Cu<sub>2</sub>SnTe<sub>3</sub> (space group Cmc2<sub>1</sub>), biaxial ε<sub>∥</sub> = -1%, (001) plane | MACE-MPA-0 (machine-learned potential) | strain energy: 1.418 meV per atom | ⟨σ<sub>∥</sub>⟩ (tension positive): -0.780 GPa
SrCoS<sub>2</sub> (space group P4/nmm) | PET-OMat-S (machine-learned potential) (remark: without LO-TO splitting) | highest optical phonon frequency at Γ: 329 1/cm
TiMnFeGa (space group P-43m) | MACE-MPA-0 (machine-learned potential) | G<sub>H</sub>: 77.94 GPa | VRH-averaged elastic modulus E: 196.0 GPa | elastic modulus C<sub>11</sub>: 191.3 GPa | elastic modulus C<sub>12</sub>: 106.3 GPa | elastic modulus C<sub>44</sub>: 116.9 GPa | Poisson's ratio (Hill): 0.257
RbPH (space group P1) | SevenNet-0 (machine-learned potential) (remark: doubtful: it relaxed to a cell whose proportions differ from the given one's by over 8%) | ΔE<sub>f</sub>: -0.39 eV/atom
PbPt3SbZn (space group Cm, No. 8) | HSE06 (remark: doubtful: it includes the strain energy of another functional's geometry) | total energy with respect to the Amm2-ordered phase: -9.975 meV per atom
Fe<sub>2</sub>TlTe<sub>3</sub> (space group Cmcm) | PBEsol | magnetization M: 0.58 Bohr magnetons per atom
CuAlSe2 (space group Fdd2) | r2SCAN | unit-cell parameter a: 7.911 Å | unit-cell parameter b: 7.914 Å | c lattice constant: 11.04 Å | volumetric mass density: 4.776 g/cc | mean nearest-neighbour distance: 2.406 Å [experiment: CuAlSe2 (chalcopyrite, I-42d): density 4.7 g/cm³]
Ni5Ge2Si3 (space group P2/m) | PBEsol | mean density of states in a window of roughly ±0.2 eV centred on E<sub>F</sub>: 0.409 states/eV per atom